{"compound": "Gd2V2O2Se3", "space_group": "P63/mmc", "method": "r2SCAN meta-GGA", "maximum atomic magnetic moment μ_max [Bohr magnetons]": 6.86, "volume magnetization μ0M [T]": 0.00, "FM stabilisation energy against the most favourable competing order [meV per magnetic atom]": -75}
{"compound": "RbGd2H2S2", "space_group": "P63/mmc", "method": "r2SCAN meta-GGA", "remark": "the magnetic order is undecided", "maximum atomic magnetic moment μ_max [Bohr magnetons]": 6.92, "volume magnetization μ0M [T]": 1.17, "magnitude of the spin polarization at the Fermi level [%]": 82, "FM stabilisation energy against the most favourable competing order [meV per magnetic atom]": 0.0}